## monoclinic Ge3Si5 (#8), +2% [100] uniaxial strain
PET-OMAD-S (machine-learned potential) results
cell volume per atom: 21.1 Å³ per atom

## trigonal Ru2Co5Ge2Si2 (#156)
GGA-PBEsol results
cell volume per atom: 12.3 Å³ per atom